First-principles data

RPBE ΔSCF on r²SCAN+rVV10 geometries predicts that a surface Co atom (bonded to 9 Co, and to O of the adsorbate; 0.1 Å above the adsorbate-free surface's top heavy atom; one of 9 alike) beside reacted O3 (split into 3 × O (on Co)) on bare Co(0001) (coverage 1.19 per nm²) (remark: its calibration, in a metal, may not carry over; other products may be lower; about the mean of a spin-split line) has a Co 2p3/2 binding energy (referenced to the Fermi level, calibrated to one measured line) of 778.33 eV.
r²SCAN ΔSCF on r²SCAN+rVV10 geometries predicts that a surface Co atom (bonded to H and 7 Si; 0.5 Å below the adsorbate-free surface's top heavy atom) beside reacted SiHMe3 (split into C3H9Si (on Co) and H (on Co and Si)) on clean Si-Co-Si trilayer-terminated CoSi2(111) (surface coverage 0.91 nm⁻²) (remark: its lab check passed, but had no case like this; its calibration, in a metal, may not carry over; other products may be lower) has a Co 2p3/2 binding energy (referenced to the Fermi level, calibrated to one measured line) of 778.44 eV.